Computed values

r2SCAN+rVV10 run on GaN (wurtzite), Zn content 16.7% and Zr content 16.7% of cation sites, stress-free, one quasi-random Ga32Zn8Zr8N48 cell, uniform polarization reversal through the layered hexagonal structure (remark: this method missed its lab check; real films switch at far lower fields) finished: intrinsic coercive field from the path's steepest slope (forward) = 24.0 MV/cm, intrinsic coercive field from the path's steepest slope (backward) = 25.0 MV/cm
r2SCAN+rVV10//rev-vdW-DF2 run on cyclo[CCHCHCHCHCH] ring on Si-terminated WSi₂(112) (tetragonal phase) (remark: the same calculation in rev-vdW-DF2 missed its lab check) finished: formation energy (against CH4(g) and H2(g)) = 6.46 eV
r2SCAN+rVV10 run on wurtzite GaN doped with 16.7% In on the cation sites, stress-free, one quasi-random Ga40In8N48 cell, single domain (remark: not checked against measurements) finished: elastic constant C11 = 332 GPa, elastic constant C12 = 133 GPa, elastic constant C13 = 100 GPa, elastic constant C33 = 362 GPa, elastic constant C44 = 86 GPa
r2SCAN+rVV10 run on SbEt3 adsorbed on α-cristobalite SiO2(101) with 4.9 single silanols per nm², coverage 0.61 per nm², intact finished: shortest nonbonded distance from adsorbate Sb to surface H = 2.57 Å
r2SCAN+rVV10 run on hydrogenated amorphous silicon carbonitride (a-SiCN:H, 21 at.% H, Si₄₆N₃₂C₂₆H₂₈ cell), one N2 molecule, at one cell's lowest site, centred 2.18 Å from the nearest atom of the undisturbed glass, closest contact N to H 2.21 Å, at rest (remark: the glass is a bond-switching model; for the intact gas, which may also react with the glass) finished: Bader charge of the molecule = -0.08 e, bond length in the molecule = 1.115 Å, largest displacement of an atom of the glass = 0.21 Å, strain energy of the glass = 0.05 eV
r2SCAN ΔSCF on r2SCAN+rVV10 geometries run on amorphous Al₂O₃ with 7.2 F atoms/nm², O atom (bonded to O and Al of the surface) of adsorbed atomic O, coverage 0.90 per nm² (remark: its lab check passed, but had no case like this; one small patch, and a learned potential made the glass; the surface is metastable, as it has a lower form; a bond of the surface opens; less sure, as electrons probably drifted into a level that the hole pulls down) finished: core-level O 1s binding energy (from the vacuum level of the adsorbate-free surface, calibrated to one measured line) = 538.75 eV, core-level O 1s binding-energy shift (relative to the substrate's own line) = 1.03 eV, final-state (screening) part of the O 1s shift (relative to the substrate's own line) = 0.24 eV
DFT-PBEsol run on perovskite SrTiO3 with 1 La for Sr and 1 Al for Ti in 4 formula units, lowest arrangement found, (001) film at 0% biaxial strain, space group P1 (remark: not checked against measurements; for one orientation of the dopants) finished: lowest zone-center optical phonon (20-atom cell, no LO-TO splitting) = 50 cm-1, highest zone-center optical phonon (20-atom cell, no LO-TO splitting) = 808 cm-1
r2SCAN+rVV10 run on WOCl₄ on Si(100)(2×1) with a single OH and a single H on each dimer, the OH groups aligned on one side of the row, coverage 0.85 per nm², intact (remark: the gap nearly closes, so it's sensitive to the cell and method) finished: net Bader charge on the adsorbate = -0.10 e, vacuum level shift on adsorption = 0.73 eV
r2SCAN+rVV10 run on β-Si₃N₄(0001) surface terminated with 6.0 NH₂ and 6.0 NH per nm², loss peak (mostly the scissor of NH2 bonded to Si) in the infrared difference spectrum (after less before, reacting groups only, field normal to the surface, 20 cm-1 line width) of the step N-H* + Hf(OMe)4 → N-Hf(OMe)3* + MeOH, 1.5 nm² cell (remark: such values missed their lab check in r2SCAN+rVV10; the product may have lower forms) finished: harmonic wavenumber = 1532 cm-1
DD-r2SCAN run on Si₂N₂O (disilicon dinitride oxide) (Cmc2₁, No. 36), N antisite on the O site, in its lowest form at each charge (remark: the supercell may bias an open shell's anisotropy; not checked against measurements) finished: slope of the formation energy with tensile biaxial strain in the (001) plane (charge 0) = -70 meV/%, slope of the formation energy with tensile strain under uniaxial stress along [100] (charge 0) = -35 meV/%
RPBE//rev-vdW-DF2 run on the reaction CH3C(C)CHC(CH3)CHO* → CH3C(C)CHC(CH3)CO* + H* on Ru(0001) finished: activation barrier from the adsorbed reactant = 0.09 eV
PBEsol on r2SCAN+rVV10 geometries run on a shorted capacitor of tetragonal (P4mm) PbTiO3 (001) between SrO-ended SrRuO3(001) electrodes, 17 cation planes thick, ending in TiO2, cubic perovskite SrRuO3 strained to fit the film, abrupt single-domain model, with Zr in place of all the outermost cations at its top interface, polarized toward the top interface (remark: the same calculation in HSE06 missed its lab check; sensitive to spin; a band edge is near the Fermi level in r2SCAN+rVV10, so carriers may spill into the film) finished: electron barrier (interface that the polarization points away from) = 1.39 eV, electron barrier (interface that the polarization points toward) = 0.00 eV, hole barrier (interface that the polarization points away from) = 0.24 eV, hole barrier (interface that the polarization points toward) = 1.62 eV
DFT-PBEsol run on wurtzite AlN with B on 8.33% of the cation sites, with the dopants filling whole columns along c, stress-free, Al44B4N48 cell, single domain (remark: not checked against measurements) finished: elastic constant C11 = 396 GPa, elastic constant C12 = 141 GPa, elastic constant C13 = 113 GPa, elastic constant C33 = 363 GPa, elastic constant C44 = 119 GPa
r2SCAN + T-matrix and Boltzmann transport run on zinc-blende gallium monoarsenide, Sn substitutional on As, charge -1, no free-carrier scattering (remark: this method missed its lab check on dopants that give free carriers; the defect's scattering is probably a little low) finished: lattice thermal conductivity at 300 K (1e17 defects/cm³) = 42.5 W/(m K), lattice thermal conductivity at 300 K (1e18 defects/cm³) = 42.3 W/(m K), lattice thermal conductivity at 300 K (1e19 defects/cm³) = 40.5 W/(m K), lattice thermal conductivity at 300 K (1e20 defects/cm³) = 31.3 W/(m K), lattice thermal conductivity at 300 K (1e21 defects/cm³) = 16.8 W/(m K)
harmonic transition-state theory on RPBE//rev-vdW-DF2 run on the reaction Mo((CH3)3CN)2(CH3NCH2)(N(CH3)2)* → Mo((CH3)3CN)2(N(CH3)2)* + CH3NCH2* on Si-terminated tetragonal MoSi2(112) finished: log10 of the forward rate constant in s⁻¹ (200 °C) = 7.0, log10 of the forward rate constant in s⁻¹ (300 °C) = 8.1, log10 of the forward rate constant in s⁻¹ (400 °C) = 8.8, log10 of the backward rate constant in s⁻¹ (300 °C, per site at unit coverages) = -1.9
RPBE//r2SCAN+rVV10 run on hydroxylated bixbyite In₂O₃(111) (3.4 bridging OH nm⁻²) after exchange of 0.6 OH nm⁻² for Br, reaction OH(surface) + HBr(g) → Br(surface) + H2O(g), 1.78 nm² cell (remark: not checked against measurements) finished: mean reaction energy (from zero up to this coverage) = -1.04 eV
r2SCAN+rVV10 run on a free-standing (010) film of 6 cation layers cut from polar orthorhombic (Pca21) ZrO2, polar axis c, at -1.5% biaxial strain, bare (remark: not checked against measurements) finished: mean bond length of O bound to 2 cations (at the surface) = 1.99 Å, mean Bader charge of O bound to 2 cations (at the surface) = -1.24 e, mean bond length of O bound to 4 cations (at the surface) = 2.21 Å, mean Bader charge of O bound to 4 cations (at the surface) = -1.37 e
HSE06 on r2SCAN geometries run on amorphous In-Zn oxide (In:Zn = 1:1), O atom (bonded to 2 In and 2 Zn; 2.75 Å from the defect) at interstitial H (charge -1; as H on metal; nearest metals In at 1.8 Å, Zn at 2.3 Å, Zn at 2.6 Å, Zn at 2.7 Å and In at 3.2 Å) (remark: such values missed their lab check; a learned potential made the glass; usually not the lowest form at this charge) finished: quadrupole coupling C_Q of ¹⁷O = -1.63 MHz
r2SCAN+rVV10 run on AlCl3 adsorbed on hydroxylated monoclinic HfO2(001), with 7.6 bridging OH per nm², coverage 0.95 per nm², intact (remark: at best metastable, as a reacted form is lower in r2SCAN+rVV10) finished: shortest bond from adsorbate Cl to surface Hf = 2.89 Å, shortest bond from adsorbate Al to surface O = 1.76 Å, shortest hydrogen bond (O-H···Cl, from the surface's H to the acceptor) = 2.15 Å, largest change in Al-Cl bond length on adsorption = 0.115 Å
PBE0-D3(BJ)//ωB97X-D3(BJ) run on reaction Ir(SiH₃)(CO)(g) + e⁻ → Ir(SiH₃)⁺(g, rearranged) + CO(g) + 2e⁻ (remark: not checked against measurements) finished: thermochemical threshold energy at 0 K = 9.76 eV
r2SCAN+rVV10 run on shorted metal-ferroelectric-metal structure of Pca2_1 Hf₀.₅Zr₀.₅O₂(001) with Zr-terminated ZrB₂(0001) as top and bottom electrodes, 8 cation planes thick, ordered alloy, AlB2-type ZrB2 strained to fit the film, abrupt single-domain model, polarization counted from cubic fluorite, at the interface that the polarization points away from (remark: not checked against measurements; the film became distorted at an interface) finished: areal density of contacts from the film's Zr to the electrode's Zr = 12.6 per nm², shortest length of contacts from the film's Zr to the electrode's Zr = 3.12 Å, mean length of contacts from the film's Zr to the electrode's Zr = 3.59 Å
PBEsol on HSE06 geometries run on o-Hf₀.₅Zr₀.₅O₂(100) on a-SiO₂, O vacancy (charge 0; 3.3 Å into the amorphous SiO2 from the interface; nearest its centre are Si at 1.3 Å, Si at 1.4 Å and O at 2.3 Å) in a stack (remark: atoms' shifts narrowly missed their lab check; one small model of the interface; the alloy is an ordered stand-in) finished: initial-state Si 2p binding-energy shift caused by the defect (one atom 3.7 Å from the defect's centre) = 0.04 eV, initial-state Si 2p binding-energy shift caused by the defect (one atom 3.8 Å from the defect's centre) = -0.06 eV, initial-state O 1s binding-energy shift caused by the defect (one atom 3.8 Å from the defect's centre) = -0.07 eV
scalar-relativistic r2SCAN run on an isolated pair of neutral As and Tc atoms, lowest electronic state found finished: highest occupied orbital energy (0.7 Å apart) = -4.08 eV, highest occupied orbital energy (0.8 Å apart) = -4.03 eV, highest occupied orbital energy (0.9 Å apart) = -3.97 eV, highest occupied orbital energy (1 Å apart) = -3.94 eV, highest occupied orbital energy (1.1 Å apart) = -3.73 eV, highest occupied orbital energy (1.2 Å apart) = -3.62 eV
r2SCAN+rVV10 run on fluorinated β-Ga₂O₃(010) with 11.6 F/nm², ligand transfer F* + AlCl(CH3)2 → Cl* + AlF(CH3)2, which hands Cl to a top Ga atom (originally bonded to 3 F and 2 O; already with 1 Cl in place of as many F), 1.37 nm² cell (remark: not checked against measurements; other bonds change too; the ligand ends on another atom; the surface is metastable, as it has a lower form) finished: reaction energy (from the separated reactants to the separated products) = -0.54 eV, desorption energy of the gaseous product = 1.46 eV